First-principles data

[r²SCAN+rVV10] GaN(0001), with OH on three in four of the top Ga atoms and H2O on the rest, reaction O-H* + MoCl5 → O-MoCl4* + HCl, 1.05 nm² cell (remark: other bonds change too; the polar slab has an unscreened field; the slab has a lower form): newly formed Mo-O bond length in the product = 1.74 Å
[r²SCAN+rVV10] Si0.5Ge0.5(100), with OH on each dimer's Si and H on its Ge, on alternate sides of the row, reaction O-H* + MoOCl4 → O-MoOCl3* + HCl, 1.22 nm² cell (remark: one random arrangement of the alloy): newly formed Mo-O bond length in the product = 1.90 Å
[r²SCAN+rVV10] (101) surface of α-cristobalite SiO2 with an areal chlorine density of 4.9 nm⁻², reaction MoOCl4 → MoOCl4* (with its Mo=O added across a bond of the surface's Si, which opens), 1.63 nm² surface unit cell: newly formed Mo-O bond length in the product = 1.90 Å, newly formed O-Si bond length in the product = 1.62 Å